Simulation summary

monoclinic LiRh2AsO6 (C2/m) by DFT-r2SCAN => density 5.68 g/cm³, energy above competing phases 39 meV/atom, cohesive energy 4.50 eV/atom
monoclinic LiMnPO5 (C2) by r2SCAN+U => density 3.35 g/cm³
tetragonal MnO (I-4m2) by r2SCAN+rVV10 => density 4.67 g/cm³, energy above competing phases -77 meV/atom, cohesive energy 5.09 eV/atom [measured: MnO (Fm-3m): cohesive energy = 918.8 kJ/mol (atomization enthalpy from thermochemical formation enthalpies); MnO (cubic, Fm-3m): density = 5.37 g/cm³ (298 K)]
orthorhombic Ni5P (Cmcm) by DFT-PBE => density 8.18 g/cm³, energy above competing phases 24 meV/atom, cohesive energy 4.82 eV/atom, states at Fermi level 0.86 per eV per atom
cubic Na2RuO4 (Fd-3m) by DFT-r2SCAN => density 3.79 g/cm³, energy above competing phases 58 meV/atom, cohesive energy 4.24 eV/atom
cubic AsP (P2_13) by DFT-PBE => density 4.02 g/cm³, energy above competing phases 73 meV/atom, cohesive energy 3.15 eV/atom
monoclinic SrNi2O4Br (P2_1/m) by r2SCAN+rVV10 => density 4.60 g/cm³, energy above competing phases -10 meV/atom, cohesive energy 4.70 eV/atom
triclinic CaY2SnO6 (P1) by DFT-PBE => density 4.91 g/cm³, energy above competing phases -5 meV/atom, cohesive energy 6.13 eV/atom
monoclinic Ca4SbI5 (C2/m) by r2SCAN+rVV10 => density 4.02 g/cm³, cohesive energy 3.61 eV/atom
monoclinic LiH2PO4 (C2) by r2SCAN+rVV10 => density 2.25 g/cm³, energy above competing phases 36 meV/atom, cohesive energy 4.60 eV/atom [measured: LiH2PO4 (Pna21): density = 2.03 g/cm³]
Hf5Ni2Bi (I4/mcm) by DFT-r2SCAN => density 12.70 g/cm³, energy above competing phases 62 meV/atom, cohesive energy 5.72 eV/atom, states at Fermi level 0.61 per eV per atom
monoclinic K2CaZrSe4 (C2/m) by r2SCAN+rVV10 => density 3.97 g/cm³, energy above competing phases -4 meV/atom, cohesive energy 4.39 eV/atom
rhombohedral Mn3InO5 (R3m) by r2SCAN+U => density 5.31 g/cm³, energy above competing phases 16 meV/atom
tetragonal GdReO4I2 (I-4m2) by DFT-r2SCAN => density 5.48 g/cm³, energy above competing phases 26 meV/atom, cohesive energy 5.14 eV/atom
mitrofanovite Pt3Te4 (R-3m) by DFT-PBE => density 10.53 g/cm³, energy above competing phases -6 meV/atom, cohesive energy 4.13 eV/atom, states at Fermi level 0.33 per eV per atom
Zr2NiAs2 (P63/mmc) by DFT-PBE => density 7.34 g/cm³, energy above competing phases -23 meV/atom, cohesive energy 5.65 eV/atom, states at Fermi level 0.16 per eV per atom